DFT-LDA gives triclinic In4Pt2SrBa (space group P-1) (remark: doubtful: it includes the strain energy of another functional's geometry) a mixing energy relative to BaPtIn2 and SrPtIn2 in the Cmcm structure of 5.276 meV/atom.